First-principles data

the tetragonal NbSiSb(101) surface [P4/nmm] (Sb termination above Si) was studied in DFT-r2SCAN, where its vacuum work function equals 4.8 eV.
the triclinic Mg₄VN₄(221) surface [P-1] (N termination above MgVN) was studied in DFT-r2SCAN, where its vacuum work function equals 3.2 eV.
Within DFT-r2SCAN, the tetragonal Mg₂Ir₅GaB₂(110) surface [P4/mbm] (2 Ga termination above MgIr₂) is found to have a vacuum work function of 4.1 eV.
the Th3P4-type La₃Te₄(110) surface (half a layer of La termination above Te) was studied in r²SCAN+rVV10, where its vacuum work function equals 2.9 eV.